Computed values

Crystal	Space group	System	Functional	Result
HfTaN(101) surface	P4/nmm	Hf-terminated, with Ta beneath	r2SCAN	outer atoms move out from slab middle (Hf) -0.26 Å
LaPS(001) surface	Pnma	S-terminated, with S and La beneath, from the bulk band edges	r2SCAN	electron affinity 4.6 eV